Computed values

Ge-on-In substitutional defect near the amorphous HfO2/amorphous In2O3 heterointerface, in the amorphous In2O3, 3.1 Å away from interface 1
functional: r2SCAN
remark: one site in one model; a metastable level in HSE06; the glass itself may hold the carrier; includes a wider rearrangement of the stack; the same calculation in HSE06 missed its lab check
+3/+2 trap level above the valence band edge of amorphous In2O3: 1.03 eV
+2/+1 trap level above the valence band edge of amorphous In2O3: 0.20 eV